{"compound": "Ca3MgCuSe5", "space_group": "Imm2", "method": "HSE06 hybrid DFT", "remark": "doubtful: it includes the strain energy of another functional's geometry", "ΔH_mix relative to Mg4CuSe5 (Immm) and Ca4CuSe5 (Immm) [meV atom⁻¹]": 30.29}
{"compound": "CaMg3CuSe5", "space_group": "Imm2", "method": "DFT-LDA", "remark": "doubtful: it includes the strain energy of another functional's geometry", "ΔH_mix relative to Mg4CuSe5 (Immm) and Ca4CuSe5 (Immm) [meV atom⁻¹]": 12.77}